First-principles data

TiCl4* → TiCl3* + Cl* on Si-terminated C54-TiSi2(111) (8.8 preadsorbed Si/nm²), 1.36 nm² cell
functional: rev-vdW-DF2
Ti-Cl distance in the transition state (breaking bond): 2.58 Å
magnitude of the transition state's imaginary frequency (rigid slab): 41 cm-1
net Bader charge on the adsorbate in the transition state: -0.43 e
zero-point correction to the forward barrier: -0.01 eV

the reaction Ti(N(CH3)2)2Cl2* + AlH3* → Ti(N(CH3)2)2Cl* + AlH3Cl* on Al-terminated Al3Ti(110)
functional: rev-vdW-DF2
Ti-Cl distance in the transition state (breaking bond): 3.40 Å
Cl-Al distance in the transition state (forming bond): 2.48 Å
magnitude of the transition state's imaginary frequency (rigid slab): 89 cm-1
net Bader charge on the adsorbate in the transition state: -2.80 e
zero-point correction to the forward barrier: -0.06 eV

Ti(CH3)Cl3* + AlI2* ⟶ Ti(CH3)Cl2* + AlClI2* step at the Al-terminated γ-TiAl (110) slab
functional: rev-vdW-DF2
Ti-Cl distance in the transition state (breaking bond): 3.47 Å
Cl-Al distance in the transition state (forming bond): 2.27 Å
magnitude of the transition state's imaginary frequency (rigid slab): 14 cm-1
net Bader charge on the adsorbate in the transition state: -2.24 e
zero-point correction to the forward barrier: -0.03 eV

reaction TiCpNCl* → TiCpN* + Cl* on N/Ti-terminated TiN(100)
functional: rev-vdW-DF2
Ti-Cl distance in the transition state (breaking bond): 3.58 Å
magnitude of the transition state's imaginary frequency (rigid slab): 73 cm-1
net Bader charge on the adsorbate in the transition state: -0.82 e
zero-point correction to the forward barrier: -0.03 eV